First-principles data

1. La2AlSe5 [P21/m]: r²SCAN+rVV10 average volume per atom 27.1 Å³/atom
2. FeOs [P4/nmm]: r2SCAN meta-GGA magnetic moment 1.59 Bohr magnetons per atom